Calculated properties

When rhombohedral Bi2GeTe4 (R-3m, no. 166) is calculated with Meep, on r²SCAN+rVV10 with the gap of HSE06, the flat-lens zone efficiency η under 633 nm illumination is 12.5 %.
We ran Meep, on r²SCAN with the gap of HSE06 on monoclinic Li2Ti6O13 (C2/m, no. 12) and found that its flat-lens zone efficiency η under 633 nm illumination is 33.3 %.
We ran Meep, on r²SCAN+rVV10 with the gap of HSE06 on orthorhombic Sr4Cu2O7 (Cmmm, no. 65) and found that its flat-lens zone efficiency η under 633 nm illumination is 34 %.
We ran Meep, on r²SCAN+rVV10 with the gap of HSE06 on monoclinic AgBiO2 (P21/m, no. 11) and found that its flat-lens zone efficiency η under 633 nm illumination is 60.5 %.
We ran Meep, on r²SCAN with the gap of HSE06 on monoclinic Sr4Ti5Si4O22 (C2/m, no. 12) and found that its flat-lens zone efficiency η under 633 nm illumination is 24.4 %.
We ran Meep, on r²SCAN+rVV10 with the gap of HSE06 on rhombohedral Sc2GeTe4 (R-3m, no. 166) and found that its flat-lens zone efficiency η under 633 nm illumination is 10.7 %.
We ran Meep, on r²SCAN with the gap of HSE06 on MgZnS2 (P-4m2) and found that its flat-lens zone efficiency η under 633 nm illumination is 36.5 %.
We ran Meep, on r²SCAN+rVV10 with the gap of HSE06 on rhombohedral SnGeO3 (R-3, no. 148) and found that its flat-lens zone efficiency η under 633 nm illumination is 34.5 %.
We ran Meep, on r²SCAN with the gap of HSE06 on ZnO (P63mc) and found that its flat-lens zone efficiency η under 633 nm illumination is 28.6 %.
We ran Meep, on r²SCAN with the gap of HSE06 on tetragonal MgZrN2 (I41/amd, no. 141) and found that its flat-lens zone efficiency η under 633 nm illumination is 79.5 %.
We ran Meep, on r²SCAN+rVV10 with the gap of HSE06 on tetragonal Al2GeSe (I-42d, no. 122) and found that its flat-lens zone efficiency η under 633 nm illumination is 83.7 %.
We ran Meep, on r²SCAN with the gap of HSE06 on triclinic TiGe4O10 (P-1, no. 2) and found that its flat-lens zone efficiency η under 633 nm illumination is 28.6 %.